Formula, System, Method, Remark, Result
methylated amorphous SiO2 with 2.8 Si-CH3/nm² and 1.4 OH/nm² (model of SiOCH), "reaction O-[C4H12NSi]* + MoO2Cl2 → O-MoOCl2(O[C4H12NSi])* at a full inhibitor layer of bis(dimethylamino)dimethylsilane (bound by SiMe2(NMe2)2 + H* → SiC4H12N* + C2H7N; 0.7 per nm²), surface cell area 1.45 nm², p = 10 Pa", transition-state theory on HSE06-D3(BJ)//r2SCAN+rVV10, "not checked against measurements; from a constrained structure, not a true saddle; one patch of a glass that a learned potential made; the product can fall back, so it assumes a further step that takes 1 s; the slab may have a lower form; with estimated vibrations", "log10 of the site-normalised net rate (s⁻¹) at 250 °C, parallel reactions not considered -12.9; log10 of the site-normalised net rate (s⁻¹) at 400 °C, parallel reactions not considered -10.8; log10 of the site-normalised net rate (s⁻¹) at 550 °C, parallel reactions not considered -11.2"
clean Ru(0001) surface, "reaction [C2H3O2]* + Ti(NMe2)4 → NMe2* + [C2H3O2]Ti(NMe2)3* (Ti(NMe2)4 = tetrakis(dimethylamido)titanium) at a full inhibitor layer of acetic acid (bound by AcOH → C2H3O2* + ½ H2; 7.6 per nm²), surface cell area 1.57 nm², p = 10 Pa", transition-state theory on rev-vdW-DF2//r2SCAN+rVV10, "not checked against measurements; a surface atom is drawn up, over an unknown barrier; from a constrained structure, not a true saddle; its electronic state is in doubt; the final products' energy is unknown; with estimated vibrations", "log10 of the site-normalised net rate (s⁻¹) at 150 °C, parallel reactions not considered -76.1; log10 of the site-normalised net rate (s⁻¹) at 250 °C, parallel reactions not considered -62.9; log10 of the site-normalised net rate (s⁻¹) at 350 °C, parallel reactions not considered -53.9"